compound  symmetry  method  remark  incompressibility [GPa]
Hf2 Ni1 Ru3  R$\bar{3}$m, rhombohedral  PBEsol  -  235
GdHBr2  P63/mmc  HSE06+D3(BJ)  -  34
LiAgAl2S4  I-4  HSEsol  -  61
C2 Hf3 Sn2 Zr1  P3m1, trigonal  MACE-MPA-0 (machine-learned potential)  -  166
As1 Cs2 P3 Rb2 Zn4  Cm, monoclinic  PBEsol  -  38
Al1 Cu2 In1 S4  I$\bar{4}$2m, tetragonal  PBEsol  -  84
Ag1 As1 Ca1 Sr1  F$\bar{4}$3m, cubic  PET-OMAD-S (machine-learned potential)  -  43
tetrarooseveltite (bismuth arsenate)  -  PBEsol  -  140
Al4 La1 Sc5  P4/mmm, tetragonal  PBEsol  -  64
W2GeP  P4mm  HSE06  -  244
Ni2CuAl  Fm-3m  EAM (force field)  -  94
Zr4CuPdAs6  I-42m  PBEsol  -  128
O1 Sc4  Pm$\bar{3}$m, cubic  PBEsol  doubtful: the cell is unstable against strain in DFT  85
Ga2 Ir1 La1 Ru1  I$\bar{4}$m2, tetragonal  PBEsol  -  128
Ag2 La1 Ni3  Cmmm, orthorhombic  MACE-MPA-0 (machine-learned potential)  -  93
Ga1 Ir1 Zr4  I422, tetragonal  PET-OMat-S (machine-learned potential)  -  114